Sn2Si3C2Ge3 [I-4m2], Ga substituting for Si (next to 4 C), 1 in 15 / SevenNet-l3i5 (machine-learned potential) / substitution energy 0.01 eV